Computed values

the gas-phase ligand exchange SiCl4 + Si2H6 → SiHCl3 + SiH3SiH2Cl / PBE0-D3(BJ)//ωB97X-D3(BJ) (remark: not checked against measurements) / ΔH_r(T = 298 K) 1.7 kJ/mol
abstraction reaction CoCl2 + SiH3 → CoCl + SiH3Cl in the gas phase / ωB97M-V//ωB97X-D3(BJ) (remark: this method missed its lab check on transition metals' reaction enthalpies) / ΔH_r(T = 298 K) -70.3 kJ/mol / Gibbs free energy of reaction at 100 °C and 1 bar -67.8 kJ/mol / Gibbs free energy of reaction at 200 °C and 1 bar -67.5 kJ/mol / Gibbs free energy of reaction at 300 °C and 1 bar -67.2 kJ/mol / Gibbs free energy of reaction at 400 °C and 1 bar -66.9 kJ/mol
gas-phase reaction Ru(EtCp)(dmpd) → Ru(EtCp) + dmpd, dmpd: 2,4-dimethylpentadienyl / CCSD(T)//PBE0-D3(BJ) (remark: not checked against measurements) / ΔH_r(T = 298 K) 541.8 kJ/mol
the gas-phase reaction Zr(CH3)2Cp2 → Zr(CH2)Cp2 + CH4 / optB88-vdW//PBE0-D3(BJ) (remark: not checked against measurements) / ΔH_r(T = 298 K) 141.4 kJ/mol
gas-phase reaction P(NMe2)3 + H2O → P(NMe2)2(OH) + HNMe2 / r²SCAN-D4//PBE0-D3(BJ) (remark: not checked against measurements) / 298 K reaction enthalpy -20.5 kJ/mol
gas-phase reaction ZnH(NH2) → Zn + NH3 / CCSD(T)//PBE0-D3(BJ) (remark: not checked against measurements) / 298 K reaction enthalpy 9.7 kJ/mol
gas-phase reaction Zn(acac)2 + HF → ZnF(acac) + Hacac, acac: acetylacetonato / CCSD(T)//PBE0-D3(BJ) (remark: not checked against measurements) / 298 K reaction enthalpy 75.2 kJ/mol
gas-phase reaction Mo(O)HF2 → MoOF + HF / ωB97M(2)//PBE0-D3(BJ) (remark: not checked against measurements) / 298 K reaction enthalpy 228.1 kJ/mol
the gas-phase ligand exchange MoOCl4 + SiH2Cl2 → MoH(O)Cl3 + SiHCl3 / PBE0-D3(BJ)//ωB97X-D3(BJ) (remark: not checked against measurements) / ΔH_r(T = 298 K) -40.9 kJ/mol
the gas-phase reaction Hf(N(CH3)2)3Cp → Hf(N(CH3)2)2Cp + N(CH3)2 / rev-vdW-DF2//PBE0-D3(BJ) (remark: not checked against measurements) / ΔH_r(T = 298 K) 360.4 kJ/mol
gas-phase reaction ZrBr4 + H2S → ZrBr3(SH) + HBr / ωB97M-V//PBE0-D3(BJ) (remark: not checked against measurements) / 298 K reaction enthalpy 64.7 kJ/mol / ΔG_rxn at 298 K and 1 bar 58 kJ/mol / ΔG_rxn at 500 K and 1 bar 53 kJ/mol / ΔG_rxn at 700 K and 1 bar 47 kJ/mol
gas-phase reaction cyclo[CH2CH2CH2CH2CHCH] → chd + H2, chd: 1,3-cyclohexadiene / r²SCAN+rVV10//PBE0-D3(BJ) (remark: not checked against measurements) / ΔH_r(T = 298 K) 114.8 kJ/mol